First-principles data

We ran DFT-PBEsol on the Σ3 (111) symmetric tilt grain boundary about the [1-10] axis in CsCl-type NiAl, with Ta substituting for Ni (with 1.76 solute atoms per square nanometre) (remark: not checked against measurements) and found that its segregation energy from the same sort of site in bulk NiAl (negative if bound) (most stable site) is -0.66 eV.